| formula | space group | method | remark | E_f [eV/atom] |
|---|---|---|---|---|
| Ruddlesden-Popper Pb3Ba4O10 | - | GGA-PBEsol | - | -1.9 |
| WZrSi | P-62m | OFR2 | doubtful: it includes the strain energy of another functional's geometry | -0.5 |
| SnRh6Sb | Fm-3m | PET-OMat-S (machine-learned potential) | - | -0.2 |
| AlMoNbTi3 | I4/mmm | GGA-PBEsol | - | -0.2 |